Computed values

With DFT (PBEsol), we obtain for rhombohedral CsLaS₂ in R-3m a mean electron mass of 0.55 m_e.
With DFT (LDA), we obtain for a sheet of TaS₂ (two layers, parallel, S over a hollow) a work function of 6.26 eV.
Calculations on monoclinic Ti₂AgAu in P2/m (4 + 4 superlattice) with DFT (LDA) (remark: doubtful: the result may owe much to the strain of another method's geometry) yield a largest spin moment on one atom of 0.697 μB.
Calculations on orthorhombic Sr₂LiCuP₂ in Pmm2 (1 + 1 superlattice) with hybrid DFT (HSE06) yield an elastic Debye temperature of 371.1 K.
Calculations on full-Heusler Fe₂TiGe with DFT (PBEsol) yield an energy of formation of -0.59 eV/atom.
When La2S3 (phase not stated) is measured, the refractive index is 2.85 (at 589 nm, only one index listed). With DFT (PBEsol), we obtain for monoclinic La₂S₃ in P2₁/m an onset of strong absorption (10 per μm) of 2.574 eV, a reflectance at 589 nm of 27.50 %, a refractive index at 589 nm of 3.194, an extinction coefficient at 589 nm of 0.178, a refractive index at 193 nm of 2.080 and an extinction coefficient at 193 nm of 2.018.
With vdW-DF2, we obtain for monoclinic LaScPd₂InGa in P2/m (1 + 1 superlattice) a density of states within about 0.4 eV of the Fermi level of 0.761 states/eV per atom.
Calculations on orthorhombic perovskite RbNbO₃ with hybrid DFT (HSE06) yield a calculated band gap of 4.03 eV.
With MACE-MPA-0 (machine-learned potential), we obtain for CdTiAlGa in Pmmm (3 + 3 superlattice) a shear modulus (Hill average) of 56.13 GPa, a Young's modulus (Hill average) of 141.7 GPa, a Poisson's ratio (Hill average) of 0.262, a longitudinal speed of sound in a polycrystal of 5.247 km/s, a transverse speed of sound in a polycrystal of 2.978 km/s and an elastic Debye temperature of 384.4 K.
With vdW-DF2, we obtain for tetragonal Fr₂PtH₂ in I4/mmm (remark: doubtful) a hole mass (harmonic mean over directions) of 3.264 m_e.
With DFT (PBEsol), we obtain for tetragonal CeSnO₄ in P4/nmm (2 + 2 superlattice) an energy of formation of -2.44 eV/atom.
With DFT (r2SCAN), we obtain for orthorhombic MgCdZn₂Se₄ in Pmm2 a volume of 25.0 Å³/atom.
With optPBE-vdW, we obtain for W3Sn in Pm-3n a volume of 17.1 Å³/atom.
With PET-MAD-S 1.6 (machine-learned potential), we obtain for monoclinic LiSePS in Pm a shear modulus (Hill average) of 21.97 GPa, a Young's modulus (Hill average) of 53.46 GPa, a highest zone-centre vibration of the computed cell of 522.0 cm⁻¹, a Poisson's ratio (Hill average) of 0.217, a longitudinal speed of sound in a polycrystal of 4.391 km/s and a transverse speed of sound in a polycrystal of 2.641 km/s.
With DFT (LDA), we obtain for SrO2 in C2/c a calculated band gap of 2.88 eV.
With TPSS, we obtain for tetragonal VFeNi₂ in P4/mmm (remark: doubtful) a net moment of 0.22 μB/atom.
With hybrid DFT (HSE06), we obtain for orthorhombic Ti₃Ge in Cmcm a calculated band gap of 0.00 eV.
As measured, ZnS (P63mc) has a band gap of 3.85 eV (4H). With DFT (PBEsol), we obtain for 4H-ZnS in P6₃mc a calculated band gap of 2.12 eV.
Calculations on rhombohedral Sc₄SbAsS₂ in R-3m (1 + 1 superlattice) with PET-OMat-S (machine-learned potential) yield an energy of formation of -1.49 eV/atom.
With MS-B86bl, we obtain for TaCo2 in Fd-3m a density of states within about 0.4 eV of the Fermi level of 1.202 states/eV per atom, a spin polarisation near the Fermi level of -19.51 % and a largest spin moment on one atom of 0.420 μB.
Calculations on orthorhombic CaCu₂O₃ in Pmmn with TM (remark: doubtful: it includes the strain energy of another functional's geometry) yield an energy of formation of -1.39 eV/atom.
Calculations on rhombohedral Y₁₀CP in R-3m (1 + 1 superlattice) with r²SCAN+D3(BJ)-ATM (remark: doubtful: it includes the strain energy of another functional's geometry) yield an energy of formation of -0.36 eV/atom.
With DFT (PBEsol), we obtain for tetragonal MoNi₃ in P4/mmm a lattice constant a of 2.552 Å, a lattice constant c of 7.108 Å, a density of 9.759 g/cm³, a mean distance to the nearest neighbour of 2.481 Å and a mean distance from Mo to its 12 nearest neighbours of 2.591 Å.
Calculations on hexagonal Zr₃Pb in P6₃/mmc with r²SCAN-L yield a density of states within about 0.4 eV of the Fermi level of 1.009 states/eV per atom.
With DFT (r2SCAN), we obtain for tetragonal Zr₂WGe₂ in P4/mbm an energy of formation of -0.65 eV/atom.
Calculations on orthorhombic Cu₃Ge with DFT (r2SCAN) yield an energy of formation of 0.01 eV/atom.
With DFT (PBEsol), we obtain for tetragonal Nb₆GeSb in P-4m2 (2 + 2 superlattice) a volume of 17.3 Å³/atom.
With DFT (LDA), we obtain for orthorhombic VAu₂ in Immm (remark: doubtful: it includes the strain energy of another functional's geometry) an energy of formation of 0.02 eV/atom.
Calculations on tetragonal LaRuGe in P4/nmm with MACE-MPA-0 (machine-learned potential) yield a shear modulus (Hill average) of 40.11 GPa, a Young's modulus (Hill average) of 98.35 GPa, an elastic constant C11 of 157.4 GPa, an elastic constant C12 of 60.09 GPa, an elastic constant C13 of 27.99 GPa and an elastic constant C33 of 62.09 GPa.
With WC, we obtain for orthorhombic ScAlTe₃ in Imm2 (1 + 1 superlattice) (remark: doubtful) a mean electron mass of 1.67 m_e.
With WC, we obtain for orthorhombic RhSn₂ in Cmce (remark: doubtful: it includes the strain energy of another functional's geometry) an energy of formation of -0.41 eV/atom.
With PET-OMat-S (machine-learned potential), we obtain for monoclinic Ba₂CPNIBr in Cm (1 + 1 superlattice) a bulk modulus of 18 GPa.